GdTaO4 (P2/c), Mo substituting for Ta, 25% Mo; OFR2; net spin moment of the cell: 29 μB; largest spin moment on one atom: 6.660 μB
BaAgIn6 (P4/mmm, No. 123), palladium dopant on a silver site (PdAg), 1-in-4 replacement; r2SCAN+D3(BJ)-ATM (remark: doubtful); substitution energy: -1.10 eV
Mg4Pd9AuP4 (Cmmm), middle pair; PET-MAD-S 1.6 (machine-learned potential); interaction energy of the pair (negative for attraction): -0.016 eV
ZrW2MoSe5S3 (Pm); rev-vdW-DF2; energy of formation: -0.82 eV/atom
Al2SiS (I-42d, No. 122); DFT-HSE06; computed widest gap near the Fermi level: 1.750 eV; computed gap between filled and empty levels: 1.750 eV
LaIrZn(11-20) slab (P-6m2, No. 187), 4.3 Å thin film; DFT-HSE06 (remark: doubtful); density of states within about 0.2 eV of the Fermi level: 0.280 states/eV per atom
SrP3 (C2/m, No. 12), arsenic dopant on a phosphorus site (AsP) (site 2 of 4), 1-in-24 replacement; r2SCAN+SOC; substitution energy: 0.23 eV
HfRhNiSn (F-43m, No. 216); DFT-r2SCAN; lattice constant a: 6.360 Å; density: 11.85 g/cm³; mean distance to the nearest neighbour: 2.754 Å; shortest distance between two atoms: 2.754 Å
SnGe (P21), (001) surface, 15.1 Å film, hydrogen-capped; DFT (LDA); electron affinity: 4.17 eV
Ir3Rh3TiAl (Fmmm); DFT-PBEsol; longitudinal speed of sound in a polycrystal: 5.640 km/s; transverse speed of sound in a polycrystal: 3.030 km/s; elastic Debye temperature: 419.9 K
MgIn2Se2Te2 (C2, No. 5); DFT-PBEsol; energy of formation: -0.56 eV/atom
Hf2ZrNbN4 (P-6m2, No. 187), titanium dopant on a zirconium site (TiZr), 1-in-4 replacement; r2SCAN+SOC; density of states within about 0.4 eV of the Fermi level: 0.343 states/eV per atom